Calculated properties

r²SCAN run on AlIr (Pm-3m, No. 221), V_Ir–P complex, P coordinated by 8 Al and 6 Ir (remark: not checked against measurements; the real crystal is probably full of vacancies, unlike this ideal one; the small cell strains the interstitial, raising its energy) finished: ZPE-uncorrected E_bind(P_i–vacancy) with attraction taken as positive = 3.91 eV, vacancy trapping energy of interstitial phosphorus with zero-point correction (positive when trapping is favorable) = 3.95 eV
PBEsol on rescaled r²SCAN geometries run on RuAl (ruthenium monoaluminide) (Pm-3m, No. 221), V_Ru–P complex, P with 7 Ru and 4 Al neighbors, one Al leaving its site to form the antisite Al_Ru (remark: not checked against measurements) finished: ZPE-uncorrected E_bind(P_i–vacancy) with attraction taken as positive = 4.87 eV, vacancy trap binding energy for the phosphorus interstitial (attraction positive, r2SCAN ZPVE included) = 4.91 eV
RPBE on rescaled r²SCAN geometries run on CuAl2 (copper dialuminide) (I4/mcm, No. 140), V_Al–P complex, P coordinated by 2 Cu and 4 Al (remark: not checked against measurements) finished: ZPE-uncorrected E_bind(P_i–vacancy) with attraction taken as positive = 1.66 eV, vacancy trap binding energy for the phosphorus interstitial (attraction positive, r2SCAN ZPVE included) = 1.67 eV